DFT results

r²SCAN gives CaNi8Zn4 (I4/mmm) a magnetic moment per atom of 0.00 μB/atom.
r²SCAN predicts that BaReSbO7 (R-3) has a magnetic moment per atom of 0.00 μB/atom.